optB88-vdW//r2SCAN+rVV10 run on amorphous Al2O3 with 7.2 OH/nm², tetrakis(dimethylamido)molybdenum adsorbed on a full inhibitor layer of (dimethylamino)trimethylsilane (bound by SiMe3(NMe2) + H* → SiC3H9* + C2H7N; 2.7 per nm²), less one molecule per cell,, 1.11 nm² cell (remark: not checked against measurements; one patch of a glass that a learned potential made; the slab has a lower form) finished: molecular adsorption energy (negative if bound) = -1.18 eV
optB88-vdW//r2SCAN+rVV10 run on bare Ru(0001), dichlorobis(cyclopentadienyl)hafnium adsorbed on a full inhibitor layer of acetic acid (bound by AcOH → C2H3O2* + ½ H2; 7.6 per nm²), less one molecule per cell,, 1.57 nm² cell (remark: not checked against measurements) finished: molecular adsorption energy (negative if bound) = -0.64 eV
rev-vdW-DF2//r2SCAN+rVV10 run on methylated amorphous SiO2 (a model of SiOCH), with 2.8 Si-CH3 and 1.4 OH per nm², carrying the product of O-H* + Ru(EtCp)(dmpd) → O-Ru(EtCp)* + Hdmpd, H2 adsorbed, 1.45 nm² cell (remark: not checked against measurements; one patch of a glass that a learned potential made; the precursor's own reaction is doubtful; the slab may have a lower form) finished: molecular adsorption energy (negative if bound) = -0.42 eV
RPBE//r2SCAN+rVV10 run on pristine (100) surface of TiN, dicarbonyl(cyclopentadienyl)cobalt adsorbed, 1.16 nm² cell (remark: not checked against measurements; the adsorbed molecule has a nearly broken bond) finished: molecular adsorption energy (negative if bound) = -0.07 eV